Calculated properties

## gas-phase insertion WH2Cp2 + SiCl2 → WH(SiHCl2)Cp2
ωB97M-V//ωB97X-D3(BJ) results
remark: this method missed its lab check on activation energies
activation enthalpy ΔH‡ at 298 K for the singlet pathway from isolated reactants: 41.3 kJ/mol